Simulation summary

- Nb$_{8}$MoRh$_{7}$ [Cmmm], far pair: DFT-r2SCAN (remark: doubtful) pair interaction energy E$_{int}$ (negative values indicate attraction) -0.507 eV
- Y$_{11}$ScPd$_{2}$Ni$_{2}$ [P1], middle pair: MACE-MPA-0 (machine-learned potential) pair interaction energy E$_{int}$ (negative values indicate attraction) -0.146 eV
- In$_{3}$Zn$_{2}$Ga$_{10}$P$_{15}$ [P1], close pair: GFN1-xTB (tight binding) pair interaction energy E$_{int}$ (negative values indicate attraction) 0.074 eV
- Ga$_{8}$Al$_{4}$As$_{2}$BiSb$_{9}$ [P3m1], middle pair: r2SCAN+rVV10 (remark: doubtful: it includes the strain energy of another functional's geometry) pair interaction energy E$_{int}$ (negative values indicate attraction) -0.094 eV
- Zn2Pt19Ag15 [Cm], middle pair: PET-MAD-S 1.6 (machine-learned potential) pair interaction energy E$_{int}$ (negative values indicate attraction) -0.006 eV
- In$_{4}$Ga$_{4}$Te$_{7}$I [Cm], close pair: PET-OMAD-S (machine-learned potential) pair interaction energy E$_{int}$ (negative values indicate attraction) 0.112 eV
- Sn$_{3}$Ge$_{6}$Si$_{14}$P [P1], close pair: DFT-PBEsol (remark: doubtful) pair interaction energy E$_{int}$ (negative values indicate attraction) 0.859 eV
- B$_{24}$C$_{5}$As [Cm], far pair: MACE-MPA-0 (machine-learned potential) pair interaction energy E$_{int}$ (negative values indicate attraction) 0.092 eV
- Ti$_{7}$RhAl$_{4}$C$_{4}$ [C2/m], close pair: MS-PBEl (remark: doubtful: it includes the strain energy of another functional's geometry) pair interaction energy E$_{int}$ (negative values indicate attraction) -0.714 eV
- Ir$_{6}$Cu$_{6}$Al$_{11}$Ga [P1], middle pair: DFT-r2SCAN (remark: doubtful: the cells may differ in a second way, such as a distortion that only some of them made, so their differences needn't come from the stated change) pair interaction energy E$_{int}$ (negative values indicate attraction) -0.170 eV
- Ti$_{4}$Si$_{2}$CdSb$_{5}$ [Cm], far pair: HSE03+SOC (remark: doubtful: it includes the strain energy of another functional's geometry) pair interaction energy E$_{int}$ (negative values indicate attraction) 0.001 eV
- NbNi$_{17}$ [Amm2], close pair: PET-OMat-S (machine-learned potential) pair interaction energy E$_{int}$ (negative values indicate attraction) 0.668 eV
- Mn$_{6}$Co$_{2}$Al$_{7}$Ge [I4mm], middle pair: DFT-r2SCAN (remark: doubtful: the reference from which the result counts may be unsound) pair interaction energy E$_{int}$ (negative values indicate attraction) 0.094 eV
- BiSb$_{11}$Te$_{12}$ [P-3m1], middle pair: r2SCAN+D3(BJ) pair interaction energy E$_{int}$ (negative values indicate attraction) -0.001 eV
- Be$_{6}$Nb$_{8}$V [Pm], far pair: PET-OMAD-S (machine-learned potential) pair interaction energy E$_{int}$ (negative values indicate attraction) 0.130 eV
- In$_{7}$HgP$_{4}$As$_{4}$ [P1], far pair: r2SCAN-L (remark: doubtful: it includes the strain energy of another functional's geometry) pair interaction energy E$_{int}$ (negative values indicate attraction) 0.083 eV